Computed values

HSE06 on r2SCAN geometries gives an In atom (bonded to 5 O; to 6 O without the defect; 3.76 Å from the defect) at an O vacancy holding one H (charge +1; as H on metal; the missing O was bonded to 1 In, 1 Ga and 2 Zn; nearest metals Zn at 1.6 Å, In at 2.2 Å, Zn at 2.6 Å, Ga at 3.1 Å and In at 3.4 Å) in a-InGaZnO$_{4}$ (cooling rate 270 K/ps) (remark: such values missed their lab check, which had only other elements; a learned potential made the glass; includes a lasting rearrangement of the glass) a ¹¹⁵In quadrupolar coupling constant C_Q of 200 MHz. HSE06 on r2SCAN geometries predicts that an In atom (bonded to 6 O; 3.96 Å from the defect) at an O vacancy (charge +2; the missing O was bonded to 3 In; nearest metals In at 2.5 Å, In at 2.7 Å, In at 2.8 Å, In at 2.9 Å and In at 3.6 Å) in amorphous In$_{2}$O$_{3}$ (remark: such values missed their lab check, which had only other elements; a learned potential made the glass) has a ¹¹⁵In quadrupolar coupling constant C_Q of 184 MHz.